HSE06 hybrid DFT run on V2Pd8NiRu (space group C2/m), +0.8% uniaxial strain along [010] finished: computed band gap Eg = 0.00 eV
HSE12s run on intermetallic MoPt3Al2 (space group #123) finished: computed band gap Eg = 0.00 eV
HSE06 hybrid DFT run on BaZn2SiSn (space group #107), in the unit cell of BaZn2AlSn finished: computed band gap Eg = 0.00 eV
GW (G0W0@r2SCAN) run on barium calcium cadmium antimonide BaCaCdSb2 (space group #36) finished: computed band gap Eg = 0.97 eV
PBE0 run on Be2Hg4TeSe5 (space group #8), (001) in-plane biaxial strain of -4.5%, no out-of-plane cell relaxation finished: computed band gap Eg = 1.84 eV
HSE06 hybrid DFT run on intermetallic BaCaCu (space group #107) finished: computed band gap Eg = 0.00 eV
HSE06 hybrid DFT run on beryllium zinc telluride BeZnTe2 (space group #31) finished: computed band gap Eg = 2.67 eV
DFT (PBEsol) run on Co (space group R-3m) finished: computed band gap Eg = 0.00 eV [expt.: Co (P63/mmc): band gap = 0 eV (a metal, no gap)]
r2SCAN meta-GGA run on SrRh2B2N (space group I4/mmm), at 2.5 GPa finished: computed band gap Eg = 0.00 eV
HSEsol run on titanium niobium nitride TiNb5N6 (space group #189) finished: computed band gap Eg = 0.00 eV
HSE06 hybrid DFT run on BaPdInSn (space group R3m) finished: computed band gap Eg = 0.00 eV
HSE06 hybrid DFT run on BaCdCu2Zn (space group F222) finished: computed band gap Eg = 0.00 eV
HSE06 hybrid DFT run on InGaAl4N3P3 (space group #8), uniaxial strain ∥ [100]: +1.5% finished: computed band gap Eg = 0.93 eV
HSE06 hybrid DFT run on CN (space group #58), +0.8% isotropic strain within the (010) plane finished: computed band gap Eg = 5.19 eV
rev-vdW-DF2 run on P2S (space group #11) finished: computed band gap Eg = 0.30 eV
DFT (PBEsol) run on RbPtO6Cl (space group P312), -1% uniaxial strain along [0001] finished: computed band gap Eg = 1.61 eV
mBEEF run on Rb2HgSe (space group Fm-3m), on the lattice of Cs2HgSe finished: computed band gap Eg = 2.12 eV
QSGW run on AsPO4 (space group #63) finished: computed band gap Eg = 7.09 eV
HISS run on Sr2Ru4Si3Ge (space group #38) finished: computed band gap Eg = 0.00 eV
HSE06 hybrid DFT run on CdHgSb2As2 (space group #6) finished: computed band gap Eg = 0.00 eV
DFT (PBEsol) run on potassium indium bromide K3InBr4 (space group #139), +1.2% isotropic strain within the (001) plane finished: computed band gap Eg = 2.30 eV
WC run on intermetallic AgGa3 (space group #123) finished: computed band gap Eg = 0.00 eV
r2SCAN meta-GGA run on AlVO4 (aluminium orthovanadate) (space group #63) finished: computed band gap Eg = 3.48 eV
PBE0 run on ferruccite (sodium borofluoride) (space group #63) finished: computed band gap Eg = 11.05 eV